Simulation summary

| Crystal | Symmetry | Case | Method | Remark | Result |
|---|---|---|---|---|---|
| corundum (alumina) | - | iridium interstitial, charge 0, spin 1/2, about C1 symmetry, nucleus: O with 4 Al at 1.90 to 2.00 Å and 1 Ir at 2.48 Å, 2.48 Å from the atom with the most spin | HSE | this charge is never the stable one; the sign means little, as η is near 1 | ¹⁷O NQCC -1.41 MHz; nuclear quadrupole coupling asymmetry η 0.92 |
| ordered Hf0.5Zr0.5O2 | Pc | yttrium-on-zirconium substitution, polar orthorhombic phase, Hf and Zr in alternate (001) planes, charge +1, spin 1, about C1 symmetry, nucleus: O with 2 Zr at 2.07 to 2.15 Å and 1 Hf at 2.16 Å, 2.58 Å from the atom with the most spin | r2SCAN on HSE06 geometries | a lower, rearranged state exists; the sign means little, as η is near 1 | ¹⁷O NQCC 1.04 MHz |
| B1 magnesium oxide | - | complex of a fluorine-on-oxygen substitution and a fluorine-on-oxygen substitution, charge +1, spin 1/2, about D2h symmetry, nucleus: O with 6 Mg at 2.09 to 2.12 Å, 3.64 Å from the atom with the most spin, mean of 8 alike | r2SCAN on HSE06 geometries | this charge is never the stable one; the sign means little, as η is near 1 | ¹⁷O NQCC -0.18 MHz |
| HfSiO4 | I41/amd | Mn on Hf's site, charge +2, spin 5/2, about Cs symmetry, nucleus: O with 1 Si at 1.63 Å and 2 Hf at 2.14 to 2.24 Å, 5.12 Å from the atom with the most spin, mean of 2 alike | r2SCAN on HSE06 geometries | - | ¹⁷O NQCC -2.20 MHz; net spin within the atom's Voronoi cell 0.068 electrons |
| monoclinic zirconia | - | lead-on-zirconium substitution, charge +1, spin 1/2, about C1 symmetry, nucleus: O with 3 Zr at 2.12 to 2.17 Å and 1 O at 2.31 Å, 2.31 Å from the atom with the most spin | r2SCAN on HSE06 geometries | - | ¹⁷O NQCC -6.16 MHz; net spin within the atom's Voronoi cell 0.382 electrons |
| baddeleyite-type hafnium oxide | - | palladium-on-hafnium substitution, charge +2, spin 1, about C1 symmetry, nucleus: O with 3 Hf at 2.03 to 2.19 Å, 2.7 Å from the atom with the most spin | r2SCAN on HSE06 geometries | - | ¹⁷O NQCC -1.79 MHz; net spin within the atom's Voronoi cell 0.093 electrons |
| IGZO | P2/m | tungsten-on-indium substitution, Ga and Zn ordered in rows, charge +2, spin 1/2, on the In site with 6 O at a mean 2.19 Å, about Ci symmetry, nucleus: O with 1 Ga at 2.03 Å, 1 W at 2.04 Å and 2 In at 2.29 to 2.30 Å, 2.04 Å from the atom with the most spin, mean of 2 alike | r2SCAN on HSE06 geometries | sensitive to the k-mesh | ¹⁷O NQCC 1.32 MHz; net spin within the atom's Voronoi cell 0.037 electrons |
| β-Ga2O3 | C2/m | Be on Ga's site, charge +1, spin 1, on the Ga site with 4 O at a mean 1.84 Å, about C1 symmetry, nucleus: O with 1 Be at 1.79 Å and 2 Ga at 2.15 to 2.18 Å, with the most spin | r2SCAN on HSE06 geometries | a lower, rearranged state exists | ¹⁷O NQCC -12.4 MHz; net spin within the atom's Voronoi cell 0.856 electrons |
| rutile GeO2 | P42/mnm | Y on Ge's site, charge +1, spin 1, about C2v symmetry, nucleus: O with 3 Ge at 1.88 to 1.92 Å, 2.59 Å from the atom with the most spin, mean of 4 alike | r2SCAN on HSE06 geometries | - | ¹⁷O NQCC 6.96 MHz; net spin within the atom's Voronoi cell 0.059 electrons |
| alpha-quartz SiO2 | P3221 | Al on Si's site next to Sn on Si's site, charge +1, spin 1, about C1 symmetry, nucleus: O with 1 Al at 1.81 Å and 1 Sn at 2.05 Å, with the most spin | r2SCAN on HSE06 geometries | HSE06, which gave the structure, may spread the hole too far | ¹⁷O NQCC -11.9 MHz; net spin within the atom's Voronoi cell 0.780 electrons |
| rutile (titanium dioxide) | - | nickel-on-titanium substitution, charge +2, spin 1, about Cs symmetry, nucleus: O with 3 Ti at 1.88 to 2.13 Å, 2.74 Å from the atom with the most spin | r2SCAN on HSE06 geometries | a lower, rearranged state exists; the ground state is unsure | ¹⁷O NQCC -1.60 MHz; net spin within the atom's Voronoi cell 0.065 electrons |